Calculated properties

At the DD-PBE0 + transition-state theory with r²SCAN prefactors level, V_O in a-InGaZnO4 (model 8 (168 atoms/cell)) (remark: a learned potential made the glass; not checked against measurements; corrected for the glass's own relaxation; a lower path may be missing) shows an activation energy of the defect's diffusivity at charge +2, 100 to 400 °C of 1.45 eV and a log₁₀(D₀ / cm² s⁻¹) for charge state +2, 100–400 °C of -1.2.